Computed values

[N12-SX] V₂NiSe₆ (space group C2/m): electronic density of states near the Fermi level (within about 0.4 eV) = 0.153 states/eV per atom
[r²SCAN] Nb₂ZrHfSi₂ (space group I4mm), (100) face, 3.8 Å thick film: mean nearest-neighbour distance = 2.620 Å, extent of the slab's atomic coordinates along the surface normal = 1.966 Å, shortest nearest-neighbor distance = 2.599 Å
[PBEsol] AlRu₂Mo, slab model of the (110) surface, roughly 8 angstroms thick: electronic density of states near the Fermi level (within about 0.2 eV) = 0.781 states/eV per atom
[SOGGA] WHfSi (space group Pnma): electronic density of states near the Fermi level (within about 0.4 eV) = 0.401 states/eV per atom
[HSE06] PtDySb (space group F4̄3m): electronic density of states near the Fermi level (within about 0.2 eV) = 2.195 states/eV per atom, spin polarization near EF = -99.99 %, maximum local spin moment = 5.018 μB
[HSE06] ZnCa₂O₃ (space group Cmc2₁), Br at the O position (Br(O)) (4-fold site), site fraction 1/24: calculated largest Eg near the Fermi energy = 3.604 eV, calculated energy gap between occupied and unoccupied states = 0.000 eV
[r2SCAN+D3(BJ)-ATM] InSc₃S (space group Pm3̄m), neutral In-on-S antisite (In(S)), periodic cell with 40 atoms: electronic density of states near the Fermi level (within about 0.4 eV) = 0.521 states/eV per atom
[r²SCAN] Sn₂Sc₂Mg (space group P4/mbm), (100) face, 7.4 Å thick film: electron work function = 3.49 eV
[PBEsol] SnCdNa₂Br₆ (space group R3), neutral Br-on-Na antisite (Br(Na)) (site 1 of 2), 30-atom cell, μi = μi(pure element): formation energy = 3.28 eV
[HSEsol] Ge₂O₃, Se at the O position (Se(O)) in a sheet, site fraction 1/18: calculated largest Eg near the Fermi energy = 4.199 eV, calculated energy gap between occupied and unoccupied states = 4.199 eV
[r²SCAN] PdIrCs₂O₆ (space group P3̄m1), neutral Cs monovacancy (V(Cs)), periodic cell with 30 atoms (remark: not the ground state): average outward displacement of the defect's nearest neighbors = 0.011 Å, maximum host-atom displacement = 0.098 Å
[TM] FeCrV (space group P4/nmm): magnetization M = 0.47 μB per atom
[B3LYP] kesterite-type ZnCu₂GeTe₄ (remark: doubtful): calculated largest Eg near the Fermi energy = 0.892 eV
[TM] CuAg₃, slab model of the (0001) surface, thickness ≈ 9 Å, Zn substituted for the outermost Ag: electronic density of states near the Fermi level (within about 0.2 eV) = 0.390 states/eV per atom
[HSE06] MoScC₂, slab model of the (112̄0) surface, thickness ≈ 8 Å, indices referred to the ordered cell, Y substituted for the outermost Sc: electronic density of states near the Fermi level (within about 0.2 eV) = 0.147 states/eV per atom, spin polarization near EF = 86.41 %, maximum local spin moment = 0.615 μB
[SCAN] PdCrMo₂N (space group P4/mmm) (remark: doubtful): magnetization M = 0.20 μB per atom